Formula, Symmetry, System, Functional, Remark, Formation enthalpy [eV/atom]
PbAt₂, P6₃mc, "2D sheet, layer number N = 1", r²SCAN+rVV10, -, -0.8
Hf₂ZrIr₉, P4/mmm, -, MS-PBEl, doubtful: it includes the strain energy of another functional's geometry, -0.8
Ga₂Al₂BAs₅, R3m, -, DFT-r2SCAN, -, -0.3
YNi₂Zn₄, P4₂/mnm, -, DFT (LDA), doubtful: it includes the strain energy of another functional's geometry, -0.4
Ta₃Ru₄Al, R-3m, -, optB88-vdW, doubtful: it includes the strain energy of another functional's geometry, -0.5
Te₆As₇P, Pm, -, rev-vdW-DF2, -, 0.0
Au3Cu2, C2/m, -, PET-MAD-S 1.6 (machine-learned potential), -, 0.0
Ba₂Ca₂MnCoN₄, Cm, -, BEEF-vdW, doubtful: it includes the strain energy of another functional's geometry, -0.6
MgZn₂HgSeTe₃, Pm, -, DFT-PBEsol, -, -0.5
Ca₂PdPtO₆, P312, -, optB88-vdW, doubtful: it includes the strain energy of another functional's geometry, -1.8
RbNaCdO₂, C2/c, -, BEEF-vdW, doubtful: it includes the strain energy of another functional's geometry, -1.2
Mg2Rh3In, P4/mmm, -, PET-OMat-S (machine-learned potential), -, -0.5
CoPTe, Pmn2₁, -, DFT-PBEsol, -, -0.4
Rb2SbSnH, P21/m, -, r²SCAN+D3(BJ), doubtful: it includes the strain energy of another functional's geometry, -0.4
MoW₃Co₂Ni₈Cu₂, I4/mmm, -, PET-OMat-S (machine-learned potential), -, 0.2
Mn₈Co₄SiGe₃, P-43m, -, DFT-r2SCAN, -, -0.1
La3YSc4Pt8, I4/mmm, -, PET-MAD-S 1.6 (machine-learned potential), -, -1.2
TiMn₂Sb, Fm-3m, -, PET-OMat-S (machine-learned potential), -, -0.2
Ta₅Se₄, I4/m, -, SCAN+rVV10, doubtful: it includes the strain energy of another functional's geometry, -0.5
hexagonal perovskite Ba₅Nb₄O₁₅, -, -, DFT-HSE06, -, -3.1
In₂MnHfTiS₆, C2, -, mBEEF, doubtful: it includes the strain energy of another functional's geometry, -1.1
La₃Ni₂Ge₂, Immm, -, r²SCAN+rVV10, -, -0.7
ordered CdS₀.₄Se₀.₆, I-4m2, -, SCAN+rVV10, doubtful: it includes the strain energy of another functional's geometry, -0.7
Rh₅Ge₃, Pbam, -, MACE-MPA-0 (machine-learned potential), -, -0.5
MgIn2SiO6, I4/m, -, LAK, -, -2.3
SrYAuSe₃, Cmcm, -, DFT-PBEsol, -, -1.5
Co₄Ga₃Ge, P4/mmm, -, DFT-PBEsol, -, -0.3
Hf₃Nb₃Sn₂, R-3, -, BEEF-vdW, doubtful: it includes the strain energy of another functional's geometry, -0.2
Ti2Pd2In, P4/mbm, -, DFT (LDA), doubtful: it includes the strain energy of another functional's geometry, -0.5
Nb₈B₃C, C2/m, -, DFT-PBEsol, -, -0.3
RuB₂, Pmmn, -, PET-OMat-S (machine-learned potential), -, -0.3
Pd₈Cd₅Au₃Bi₂, Cm, -, MACE-MPA-0 (machine-learned potential), -, -0.2